Compound & Symmetry & Method & Remark & Sr3ZrSn2O9–Sr3ZrHf2O9 mixing energy (Cmmm endmembers as reference) [meV/atom] \\
\hline
Sr3ZrHfSnO9 & Amm2, no. 38 & revPBE & doubtful: it includes the strain energy of another functional's geometry & -5.006 \\